First-principles data

O_{i} in α-quartz SiO2 (space group P3_221) (charge 0, C1 symmetry, local vibrational mode: the highest of 2, in a phonon gap) was studied in HSE06 at r2SCAN's lattice (remark: its lab check passed, but had no case like this), where its harmonic wavenumber equals 1076 cm-1.
Within r2SCAN, the C_{Si}-N_{i} complex in Si (charge 0, C1 symmetry, local vibrational mode: the 4th highest of 5) is found to have a harmonic wavenumber of 613 cm-1, a harmonic wavenumber (¹³C in place of ¹²C at the defect's C) of 594 cm-1 and a harmonic wavenumber (³⁰Si in place of ²⁸Si at a Si 1.98 Å from the defect's C) of 610 cm-1.